DFT results

monoclinic HfO2 in P21/c, interstitial Rh, net spin 0 μB at charge +3 and 1 μB at charge +2 | HSE (remark: a lower electronic state was found; such values missed their lab check) | relaxation energy (charge +3, from the geometry of charge +2) 1.66 eV | Huang Rhys factor (charge +3, from the geometry of charge +2) 43 | effective phonon energy (charge +3, along the +3/+2 configuration coordinate) 34 meV | relaxation energy (charge +2, from the geometry of charge +3) 2.22 eV | Huang Rhys factor (charge +2, from the geometry of charge +3) 57 | effective phonon energy (charge +2, along the +3/+2 configuration coordinate) 36 meV
wurtzite GaN in P63mc, interstitial Ti, net spin 0 μB at charge +4 and 1 μB at charge +3 | DD-r2SCAN (remark: an unsure charge correction; such values missed their lab check) | relaxation energy (charge +4, from the geometry of charge +3) 0.68 eV | Huang Rhys factor (charge +4, from the geometry of charge +3) 16 | effective phonon energy (charge +4, along the +4/+3 configuration coordinate) 38 meV | relaxation energy (charge +3, from the geometry of charge +4) 0.78 eV | Huang Rhys factor (charge +3, from the geometry of charge +4) 18 | effective phonon energy (charge +3, along the +4/+3 configuration coordinate) 38 meV
diamond cubic Si in Fd-3m, H(i) center, net spin 0 μB at charge +1 and 1 μB at charge 0 | r²SCAN (remark: one charge is never the lowest (negative U); such values missed their lab check) | relaxation energy (charge +1, from the geometry of charge 0) 0.04 eV | Huang Rhys factor (charge +1, from the geometry of charge 0) 1.0 | effective phonon energy (charge +1, along the +1/0 configuration coordinate) 36 meV | relaxation energy (charge 0, from the geometry of charge +1) 0.03 eV | Huang Rhys factor (charge 0, from the geometry of charge +1) 0.97 | effective phonon energy (charge 0, along the +1/0 configuration coordinate) 34 meV
4H-CSi, Ga(Si)–v(C), on the hexagonal site of Si and the quasi-cubic site of C, net spin 0 μB at charge +1 and 1 μB at charge 0 | HSE (remark: such values missed their lab check) | relaxation energy (charge +1, from the geometry of charge 0) 0.51 eV | Huang Rhys factor (charge +1, from the geometry of charge 0) 11 | effective phonon energy (charge +1, along the +1/0 configuration coordinate) 42 meV | relaxation energy (charge 0, from the geometry of charge +1) 0.46 eV | Huang Rhys factor (charge 0, from the geometry of charge +1) 10 | effective phonon energy (charge 0, along the +1/0 configuration coordinate) 41 meV
2H-AlN, Be(Al)–v(Al), net spin 2 μB at charge +2 and 1 μB at charge +1 | HISS (remark: the same atoms are lower as another defect; such values missed their lab check) | relaxation energy (charge +2, from the geometry of charge +1) 0.89 eV | Huang Rhys factor (charge +2, from the geometry of charge +1) 12 | effective phonon energy (charge +2, along the +2/+1 configuration coordinate) 66 meV | relaxation energy (charge +1, from the geometry of charge +2) 0.88 eV | Huang Rhys factor (charge +1, from the geometry of charge +2) 12 | effective phonon energy (charge +1, along the +2/+1 configuration coordinate) 69 meV
monoclinic ZrO2 in P21/c, Ge on Zr's site, net spin 1 μB at charge +1 and 0 μB at charge 0 | HISS (remark: such values missed their lab check) | relaxation energy (charge +1, from the geometry of charge 0) 1.28 eV | Huang Rhys factor (charge +1, from the geometry of charge 0) 31 | effective phonon energy (charge +1, along the +1/0 configuration coordinate) 36 meV | relaxation energy (charge 0, from the geometry of charge +1) 1.41 eV | Huang Rhys factor (charge 0, from the geometry of charge +1) 32 | effective phonon energy (charge 0, along the +1/0 configuration coordinate) 39 meV
InGaZnO4 in P2/m, P on O's site, with its cations ordered, on the O site with 2 Ga + 2 Zn neighbours at a mean 2.03 Å, net spin 1 μB at charge +2 and 0 μB at charge +1 | HISS (remark: one charge is never the lowest (negative U); such values missed their lab check) | relaxation energy (charge +2, from the geometry of charge +1) 1.04 eV | Huang Rhys factor (charge +2, from the geometry of charge +1) 36 | effective phonon energy (charge +2, along the +2/+1 configuration coordinate) 24 meV | relaxation energy (charge +1, from the geometry of charge +2) 1.15 eV | Huang Rhys factor (charge +1, from the geometry of charge +2) 38 | effective phonon energy (charge +1, along the +2/+1 configuration coordinate) 26 meV
β-N4Si3 in P6_3/m, Ir(Si) center, net spin 2 μB at charge -1 and 1 μB at charge -2 | r²SCAN (remark: the spin is unsure; such values missed their lab check) | relaxation energy (charge -1, from the geometry of charge -2) 0.83 eV | Huang Rhys factor (charge -1, from the geometry of charge -2) 41 | effective phonon energy (charge -1, along the -1/-2 configuration coordinate) 16 meV | relaxation energy (charge -2, from the geometry of charge -1) 0.77 eV | Huang Rhys factor (charge -2, from the geometry of charge -1) 28 | effective phonon energy (charge -2, along the -1/-2 configuration coordinate) 22 meV
alpha-quartz O2Si in P3_221, O(i) center, net spin 0 μB at charge 0 and 1 μB at charge -1 | HISS (remark: a lower electronic state was found; such values missed their lab check) | relaxation energy (charge 0, from the geometry of charge -1) 4.10 eV
diamond-cubic Ge, Ag(Ge) center, net spin 1 μB at charge -2 and 0 μB at charge -3 | DD-r2SCAN (remark: one charge would lose its carrier to a band; such values missed their lab check) | relaxation energy (charge -2, from the geometry of charge -3) 0.07 eV | Huang Rhys factor (charge -2, from the geometry of charge -3) 6.5 | effective phonon energy (charge -2, along the -2/-3 configuration coordinate) 11 meV | relaxation energy (charge -3, from the geometry of charge -2) 0.08 eV | Huang Rhys factor (charge -3, from the geometry of charge -2) 7.1 | effective phonon energy (charge -3, along the -2/-3 configuration coordinate) 11 meV
α-Al2O3 in R-3c, Sb(Al) center, net spin 1 μB at charge -3 and 0 μB at charge -4, in a metastable form at charge -4 | r²SCAN (remark: one charge is never the lowest (negative U); an unsure charge correction; one charge would lose its carrier to a band; such values missed their lab check) | relaxation energy (charge -3, from the geometry of charge -4) 1.58 eV | Huang Rhys factor (charge -3, from the geometry of charge -4) 37 | effective phonon energy (charge -3, along the -3/-4 configuration coordinate) 36 meV | relaxation energy (charge -4, from the geometry of charge -3) 1.50 eV | Huang Rhys factor (charge -4, from the geometry of charge -3) 32 | effective phonon energy (charge -4, along the -3/-4 configuration coordinate) 38 meV
beta-Ga2O3 in C2/m, C on O's site, on the O site with 3 Ga neighbours at a mean 1.91 Å, net spin 1 μB at charge +3 and 0 μB at charge +2, in a metastable form at charge +3 | HISS (remark: it has rearranged away from the named sites; one charge is never the lowest (negative U); such values missed their lab check) | relaxation energy (charge +3, from the geometry of charge +2) 1.47 eV | Huang Rhys factor (charge +3, from the geometry of charge +2) 41 | effective phonon energy (charge +3, along the +3/+2 configuration coordinate) 32 meV | relaxation energy (charge +2, from the geometry of charge +3) 1.65 eV | Huang Rhys factor (charge +2, from the geometry of charge +3) 38 | effective phonon energy (charge +2, along the +3/+2 configuration coordinate) 39 meV